Within GGA-PBEsol, CdSiPSb [I212121] (remark: without LO-TO splitting) is found to have a highest-frequency Γ mode without LO–TO splitting of 430 cm^-1. Zn4TaNbN6 [C2] was studied in HSE, where its aggregate shear-wave velocity V_S equals 2.986 km s⁻¹ and its Debye characteristic temperature from elastic data equals 430.6 K. ordered Hf0.5Ti0.5W2 [F-43m] was studied in GGA-PBEsol, where its enthalpy of formation equals -0.05 eV per atom. Within GGA-PBEsol, NaAg2InCl6 [R3] (-4.5% equibiaxial strain in (0001), other strain components zero) is found to have an E_strain of 27.79 meV atom⁻¹ and an average in-plane normal stress (+ tensile, − compressive) of -4.617 GPa. Within r2SCAN+rVV10, CaOsO4 [I4_1/a] is found to have a mean atomic volume of 12.7 Å³ per atom. Y2ZnIn [Fm-3m] (biaxially strained by +0.5% in the (110) plane) was studied in HSE, where its softest optical mode frequency at q = 0 (negative if unstable) equals 111.3 cm^-1. zircon LuVO4 (external pressure of 6 GPa) was studied in LDA, where its softest optical mode frequency at q = 0 (negative if unstable) equals 22.29 cm^-1, its ⟨ε_∞⟩ equals 4.666, its directionally averaged long-wavelength refractive index equals 2.160 and its Δn (n_e − n_o) equals 0.188. Within r²SCAN, Hf3ZrO [Pm-3m] (remark: without LO-TO splitting) is found to have a highest-frequency Γ mode without LO–TO splitting of 433 cm^-1. Within r²SCAN, Pd5Zn2Cu [I4/mmm] is found to have a calculated density of 10.71 g/cc, an average nearest-neighbour interatomic distance of 2.635 Å, a lattice parameter a of 6.097 Å, a cell parameter along the c axis of 6.062 Å and an average Zn-site bond length (12 nearest neighbors) of 2.770 Å. Within HSE, ordered Ba0.2Ca0.8Te [C2/m] (biaxially strained by -4.5% in the (001) plane) is found to have a calculated electronic band gap of 1.72 eV. Within LDA, Ga2SSe2 [Cm] is found to have a calculated smallest valence-to-conduction band gap at the same k-point of 0.563 eV. Within r²SCAN, GaBP2 [R3m] (biaxially strained by +2% in the (0001) plane) is found to have a mean atomic volume of 16.4 Å³ per atom. ordered Sn0.25Ge0.75Se [P3m1] was studied in LDA (remark: doubtful: it includes the strain energy of another functional's geometry), where its enthalpy of formation equals -0.14 eV per atom. Within HSE, NiSi [P2_13] (keeping the NiGe lattice) is found to have a calculated electronic band gap of 0.00 eV. In the lab, unstrained NiSi (Pnma) shows a band gap of 0 eV (metallic, no gap). Mg3ZnTe4 [I-42m] was studied in GGA-PBEsol, where its ε_s equals 8.8. HfCu4Pt [F-43m] was studied in r²SCAN, where its N(E) within ~0.2 eV of E_F equals 0.402 states/eV per atom. Within HSE06+D3, CuC2N3 [Cmcm] (biaxially strained by -1% in the (010) plane) is found to have a mean atomic volume of 14.5 Å³ per atom. Ca2La4Mn2ON [I4/mmm] was studied in r²SCAN, where its magnetic moment equals 0.79 Bohr magnetons per atom. Within HSE, ordered ZnSiPSb0.5As0.5 [C2] is found to have a calculated density of 4.272 g/cc, an average nearest-neighbour interatomic distance of 2.357 Å, a lattice parameter a of 12.26 Å, a b of 5.585 Å, a cell parameter along the c axis of 5.664 Å and an angle between the a and c axes of the conventional cell of 116.8 °. TlSiS3 [P-31m] (+1.5% equibiaxial strain in (0001), other strain components zero) was studied in PET-OMAD-S+D3(BJ) (machine-learned potential), where its softest optical mode frequency at q = 0 (negative if unstable) equals 28.49 cm^-1. Within r²SCAN, GaB2N2P [I-4m2] (remark: without LO-TO splitting) is found to have a highest-frequency Γ mode without LO–TO splitting of 945 cm^-1. Within HSE, ZrTaAlC [Cm] is found to have a mean atomic volume of 15.5 Å³ per atom. BeHgS2 [Cm] was studied in N12, where its mean atomic volume equals 18.7 Å³ per atom. Within PET-OMat-S+D3(BJ) (machine-learned potential), Ag2ZnSiSe4 [Pmn21] is found to have a shear modulus (VRH average) of 16.54 GPa, an E_VRH of 45.05 GPa, a highest zone-center phonon frequency of the computed cell of 422.6 cm^-1, a VRH Poisson's ratio of 0.362, a polycrystalline longitudinal sound velocity of 3.743 km s⁻¹ and an aggregate shear-wave velocity V_S of 1.740 km s⁻¹.